Computed values

We ran PBEsol on Hf3Nb3Sn2 (R32) (1 + 1 superlattice) and found that its formation energy is -0.22 eV per atom.

We ran PBEsol on Cd3MgSe4 (No. 160) and found that its hole mass (harmonic mean over directions) is 0.220 m_e.

We ran LAK on HfZrNi4Si4 (Cmmm) (1 + 1 superlattice) and found that its density of states within about 0.4 eV of the Fermi level is 0.555 states/eV per atom.

When beta-HgS (F-43m) is calculated with SG4, the longitudinal speed of sound in a polycrystal is 3.253 km/s, the transverse speed of sound in a polycrystal is 1.433 km/s and the elastic Debye temperature is 163.7 K. In the lab, HgS (cinnabar, P3121) shows a longitudinal speed of sound of 2.4 km/s and a transverse speed of sound of 1.27 km/s. In the lab, HgS (phase not stated) shows a Debye temperature of 152 K (calorimetric, extrapolated to 0 K).